Simulation summary

r2SCAN+rVV10 run on Si(100)-(2×1), with one OH and one H on each dimer, and every OH on the same side of the row, band of the antisymmetric deformation of CH3 bonded to N (the higher in wavenumber of 2 such; 3 modes per cell) at the reacting site after the step O-H* + Hf(NEtMe)4 → O-Hf(NEtMe)3* + HNEtMe, 1.2 nm² cell (remark: the product may have lower forms) finished: intensity-weighted harmonic frequency ΣI_iω_i/ΣI_i = 1501 1/cm, harmonic frequency with H replaced by D = 1083 1/cm
rev-vdW-DF2 run on amorphous SiO2 with 4.1 OH per nm², band of the symmetric C-H stretch of CH3 bonded to Si (one mode per cell) at the reacting site after the step O-H* + SiMe2(NMe2)2 → O-SiMe(NMe2)2* + CH4, 1.5 nm² cell (remark: such values missed their lab check in r2SCAN+rVV10; one small patch, and a learned potential made the glass; the product may have lower forms) finished: ν̃_harm = 2943 1/cm
rev-vdW-DF2 run on hydroxylated m-HfO₂(-111) (2.3 terminal OH and 2.3 μ-OH per nm²), band of the skeletal bend at Hf bonded to five O (mixed with the Hf-O stretch of O bonded to two Hf; skeletal bend at Hf bonded to seven O; the higher in wavenumber of 2 such; one mode per cell) at the reacting site after the step O-H* + Hf(OMe)4 → O-Hf(OMe)3* + MeOH, 1.3 nm² supercell (remark: such values missed their lab check in r2SCAN+rVV10; the product may have lower forms) finished: ν̃_harm = 529 1/cm
GGA-PBEsol run on (0001) face of beta-Si₃N₄ carrying 6.0 NH₂ sites and 6.0 NH sites per nm², band of the antisymmetric N-H stretch of weakly hydrogen-bonded NH2 bonded to Hf and Si (one mode per cell) at the reacting site before the step N-HfCl3* + NH3 → N-HfCl2(NH2)* + HCl (earlier: HfCl4 binds at N-H and loses Cl as HCl), 1.5 nm² supercell (remark: such values missed their lab check in r2SCAN+rVV10) finished: ν̃_harm = 3452 1/cm